Compound & Space group & Case & Method & Result \\
\hline
MgAl$_2$H$_8$ & - & lead incorporated on the aluminum sublattice in a sheet, 1 in 8 & DFT (PBEsol) & lattice constant a 5.308 Å; height between the outermost atoms 7.320 Å; mean distance from the doped site to its 4 nearest neighbours 1.900 Å; change in area per atom 4.019 % \\
Ga$_2$S$_3$ & Imm2 & (1 0 0) slab, 9.1 Å film & PW91 & ionization potential 6.03 eV \\